{"compound": "wurtzite aluminum nitride", "space_group": "P6_3mc, No. 186", "system": "substitutional cobalt impurity at the aluminum site (Co_{Al}), neutral, 4 unpaired electrons, averaged over directions", "method": "HSE06 (partly with r2SCAN force constants) + T-matrix and Boltzmann transport", "remark": "the same calculation in r2SCAN missed its lab check; leaves out scattering by the defect's spin or reorientation", "lattice thermal conductivity at 300 K (1e17 defects/cm³) [W/(m K)]": 339, "lattice thermal conductivity at 300 K (1e18 defects/cm³) [W/(m K)]": 333, "lattice thermal conductivity at 300 K (1e19 defects/cm³) [W/(m K)]": 291, "lattice thermal conductivity at 300 K (1e20 defects/cm³) [W/(m K)]": 175, "lattice thermal conductivity at 300 K (1e21 defects/cm³) [W/(m K)]": 68.7}
{"compound": "beta-gallium(III) oxide", "space_group": "C2/m, No. 12", "system": "substitutional arsenic impurity at the oxygen site (As_{O}), threefold (two tetrahedral Ga neighbors) O site, charge +1, no free-carrier scattering, 1e20 defects/cm³, averaged over directions", "method": "r2SCAN + T-matrix and Boltzmann transport", "remark": "this method missed its lab check on dopants that give free carriers; the defect's scattering is probably a little low", "lattice thermal conductivity at 300 K (with only the defect's force-constant change) [W/(m K)]": 14.2}
{"compound": "B1 magnesium oxide", "system": "substitutional lanthanum impurity at the magnesium site (La_{Mg}), charge +1, no free-carrier scattering, 1e20 defects/cm³", "method": "PBEsol (partly with r2SCAN force constants) + T-matrix and Boltzmann transport", "remark": "the same calculation in r2SCAN missed its lab check on dopants that give free carriers", "lattice thermal conductivity at 300 K (with only the defect's mass change) [W/(m K)]": 43.3}
{"compound": "ZnInGaO4", "space_group": "R3m", "system": "Sn on Zn's site, ordered model, charge +2, no free-carrier scattering, 1e20 defects/cm³", "method": "HSE06 (partly with r2SCAN force constants) + T-matrix and Boltzmann transport", "remark": "the same calculation in r2SCAN missed its lab check on dopants that give free carriers; the defect's scattering is probably a little low; the real, disordered material conducts heat much less well", "lattice thermal conductivity at 300 K (perpendicular to c) [W/(m K)]": 24.2, "lattice thermal conductivity at 300 K (along c) [W/(m K)]": 17.7}